DFT results

Compound; Symmetry; Case; Functional; Remark; Result
YMgRh2IrZn; P3m1; -; DFT (r2SCAN); -; volume 15.9 Å³ per atom
Heusler GaVFe2; -; -; DFT (r2SCAN); -; "shear modulus 97 GPa; Young's modulus 242 GPa"
Ta5TmLi; No. 129; -; DFT (r2SCAN); -; "density 12.80 g/cm³; energy above competing phases 52 meV/atom; states at Fermi level 1.12 per eV per atom"
AlC; No. 147; -; r²SCAN+rVV10; -; "density 2.58 g/cm³; energy above competing phases 170 meV/atom; cohesive energy 5.75 eV/atom; states at Fermi level 0.07 per eV per atom"
CuRhS2O8; No. 12; -; DFT (r2SCAN); -; net moment 0.00 μB per atom
Ta4Si; No. 124; -; DFT (r2SCAN); -; "density 14.36 g/cm³; energy above competing phases 342 meV/atom; cohesive energy 7.34 eV/atom; states at Fermi level 0.77 per eV per atom"
Hf2B2Bi; No. 187; -; DFT (r2SCAN); -; net moment 0.00 μB per atom
Ag2InAs; Pmm2; no spin; r²SCAN+rVV10; -; volume 22.6 Å³ per atom
Ca3Ga3As4; P2/m; -; DFT (r2SCAN); -; "density 4.38 g/cm³; energy above competing phases 21 meV/atom; cohesive energy 3.56 eV/atom"
Al3YSe6; No. 15; -; r²SCAN+rVV10; -; net moment 0.00 μB per atom
SnFr4Te4(110) slab; No. 114; -; r²SCAN+rVV10; perhaps lowered by a distortion; surface energy 0.20 J/m²
Zn2SeS; Pna21; -; hybrid DFT (HSE06); -; theoretical band gap 2.83 eV
ScAs3S6; No. 1; -; r²SCAN+rVV10; -; energy of formation -0.63 eV per atom
Sn3Co3As4; No. 14; -; r²SCAN+rVV10; -; energy of formation -0.12 eV per atom
BaNa6I8(110) slab; No. 225; -; DFT (r2SCAN); -; surface energy 0.31 J/m²
SnPbBa; No. 62; -; r²SCAN+rVV10; -; volume 36.7 Å³ per atom